gaseous V(NH2), name: amidovanadium; binary-encounter-Bethe (BEB) theory on G0W0 levels//ωB97X-D3(BJ) (remark: not checked against measurements); total electron impact ionisation cross-section at 8 eV: 0.329 Å²; total electron impact ionisation cross-section at 10 eV: 1.10 Å²; total electron impact ionisation cross-section at 12 eV: 1.94 Å²; total electron impact ionisation cross-section at 15 eV: 3.14 Å²; total electron impact ionisation cross-section at 20 eV: 4.80 Å²; total electron impact ionisation cross-section at 30 eV: 6.76 Å²
gaseous RhCp(CO)(py), name: carbonyl(cyclopentadienyl)(pyridine)rhodium; binary-encounter-Bethe (BEB) theory on G0W0 levels//ωB97X-D3(BJ) (remark: not checked against measurements); total electron impact ionisation cross-section at 8 eV: 0.764 Å²; total electron impact ionisation cross-section at 10 eV: 2.41 Å²; total electron impact ionisation cross-section at 12 eV: 4.54 Å²; total electron impact ionisation cross-section at 15 eV: 8.53 Å²; total electron impact ionisation cross-section at 20 eV: 16.0 Å²; total electron impact ionisation cross-section at 30 eV: 26.8 Å²
gaseous VMe, name: methylvanadium; binary-encounter-Bethe (BEB) theory on G0W0 levels//ωB97X-D3(BJ) (remark: not checked against measurements); total electron impact ionisation cross-section at 8 eV: 0.204 Å²; total electron impact ionisation cross-section at 10 eV: 0.905 Å²; total electron impact ionisation cross-section at 12 eV: 1.73 Å²; total electron impact ionisation cross-section at 15 eV: 3.08 Å²; total electron impact ionisation cross-section at 20 eV: 4.99 Å²; total electron impact ionisation cross-section at 30 eV: 7.26 Å²
gaseous SiMe2Ph, name: dimethyl(phenyl)silicon; binary-encounter-Bethe (BEB) theory on G0W0 levels//ωB97X-D3(BJ) (remark: not checked against measurements); total electron impact ionisation cross-section at 8 eV: 0.163 Å²; total electron impact ionisation cross-section at 10 eV: 0.791 Å²; total electron impact ionisation cross-section at 12 eV: 2.02 Å²; total electron impact ionisation cross-section at 15 eV: 4.71 Å²; total electron impact ionisation cross-section at 20 eV: 10.3 Å²; total electron impact ionisation cross-section at 30 eV: 18.0 Å²
gaseous SiCl2(NiPr2), name: dichloro(diisopropylamido)silicon; binary-encounter-Bethe (BEB) theory on G0W0 levels//ωB97X-D3(BJ) (remark: not checked against measurements); total electron impact ionisation cross-section at 8 eV: 0.0142 Å²; total electron impact ionisation cross-section at 10 eV: 0.353 Å²; total electron impact ionisation cross-section at 12 eV: 0.982 Å²; total electron impact ionisation cross-section at 15 eV: 4.00 Å²; total electron impact ionisation cross-section at 20 eV: 10.9 Å²; total electron impact ionisation cross-section at 30 eV: 20.6 Å²
gaseous MoCp(allyl)(CO)2, name: (allyl)dicarbonyl(cyclopentadienyl)molybdenum; binary-encounter-Bethe (BEB) theory on G0W0 levels//ωB97X-D3(BJ) (remark: not checked against measurements); total electron impact ionisation cross-section at 8 eV: 0.235 Å²; total electron impact ionisation cross-section at 10 eV: 1.35 Å²; total electron impact ionisation cross-section at 12 eV: 3.10 Å²; total electron impact ionisation cross-section at 15 eV: 6.22 Å²; total electron impact ionisation cross-section at 20 eV: 13.0 Å²; total electron impact ionisation cross-section at 30 eV: 22.8 Å²
gaseous Zn(NEt2), name: (diethylamido)zinc; binary-encounter-Bethe (BEB) theory on Hartree-Fock orbitals with an ωB97M-V threshold (remark: not checked against measurements); total electron impact ionisation cross-section at 8 eV: 0.173 Å²; total electron impact ionisation cross-section at 10 eV: 0.961 Å²; total electron impact ionisation cross-section at 12 eV: 1.67 Å²; total electron impact ionisation cross-section at 15 eV: 3.16 Å²
gaseous Ir(C2H4), name: (ethylene)iridium; binary-encounter-Bethe (BEB) theory on G0W0 levels//ωB97X-D3(BJ) (remark: not checked against measurements); total electron impact ionisation cross-section at 8 eV: 0.126 Å²; total electron impact ionisation cross-section at 10 eV: 1.26 Å²; total electron impact ionisation cross-section at 12 eV: 2.68 Å²; total electron impact ionisation cross-section at 15 eV: 4.81 Å²; total electron impact ionisation cross-section at 20 eV: 7.96 Å²; total electron impact ionisation cross-section at 30 eV: 11.9 Å²